Calculated properties

When a two-dimensional structure of Al4TeSeO2 is calculated with PBEsol+D3(BJ) (remark: doubtful), the work function φ is 4.05 eV.
When a (110)-oriented film of cerium monotelluride (thickness ~8 Å, Bi replacing the outermost Ce atoms) is calculated with PBEsol, the work function φ is 4.22 eV.
We ran PBEsol on NiCuSe2S2 (110) in P2/m, No. 10 (5.8 Å thick film) and found that its work function φ is 5.10 eV.
When niobium monophosphide (110) in I4_1md, No. 109 (5.9 Å thick film) is calculated with LDA, the work function φ is 4.16 eV.
We ran PBE on Ti2GaAs3 (11-20) in P-6m2, No. 187 (3.6 Å thick film) and found that its work function φ is 4.94 eV.
When the (100) surface of MgPb in Pmma (8.0 Å film) is calculated with LDA, the work function φ is 3.67 eV.
When the (11-20) surface of TaSiC2 in R3m (4.8 Å film) is calculated with PBE, the work function φ is 4.43 eV.
When half-Heusler ScNiSb (110) (10.7 Å thick film) is calculated with PBEsol, the work function φ is 3.93 eV.
We ran r2SCAN on a (001) film of MgMnGe (about 13 Å thick) (remark: doubtful) and found that its work function φ is 3.55 eV.
In experiments on the (001) surface of Mo (Im-3m), the work function is 4.4 eV (single crystal, (001) face). When body-centered cubic molybdenum (001) (9.4 Å thick film) is calculated with PBEsol, the work function φ is 3.98 eV.
When AuCuSn8 (010) in C222, No. 21 (5.8 Å thick film) is calculated with r2SCAN, the work function φ is 3.84 eV.
We ran r2SCAN+rVV10 on a sheet of NbW3S8 in Cm (1 layer) and found that its work function φ is 5.93 eV.
We ran PBE on a (110)-oriented film of TiZn (with a thickness of about 9 Å) and found that its work function φ is 4.51 eV.
We ran PBEsol on a (001) film of NiGe (about 9 Å thick, with Si for the outermost Ge) and found that its work function φ is 4.45 eV.
We ran LDA on a two-dimensional structure of Fe2AsCl in P4mm, No. 99 (3-layer) (remark: doubtful) and found that its work function φ is 4.82 eV.
When a (010)-oriented film of TiPtSi2 (roughly 9 angstroms thick, using the ordered phase's crystallographic axes, outermost silicon atoms replaced by aluminum) is calculated with PBEsol, the work function φ is 4.58 eV.
We ran PBEsol on IrPdSi2 (100) in Pmn2_1, No. 31 (5.2 Å thick film) and found that its work function φ is 4.88 eV.
When a (100) film of HgIn2 (about 9 Å thick) is calculated with PBEsol, the work function φ is 4.06 eV.
We ran PBE on CuAsN2 (110) in I-42d, No. 122 (6.4 Å thick film) and found that its work function φ is 5.05 eV.
We ran r2SCAN+rVV10 on a (110)-oriented film of RuNiSi2 (thickness ~8 Å, V replacing the outermost Ru atoms) and found that its work function φ is 4.53 eV.
When Ga (α-Ga, Cmce) is measured, the work function is 4.35 eV. We ran PBE+D3(BJ) on elemental gallium-I (010) (7.7 Å thick film) and found that its work function φ is 4.26 eV.
We ran PBEsol on CaPd2As2 (100) in I4/mmm, No. 139 (6.4 Å thick film) and found that its work function φ is 4.12 eV.
When PdNiSi (11-20) in P3m1, No. 156 (7.9 Å thick film) is calculated with LDA, the work function φ is 4.99 eV.
We ran PBE on PtCoOSe (11-20) in R3m, No. 160 (7.9 Å thick film) and found that its work function φ is 4.94 eV.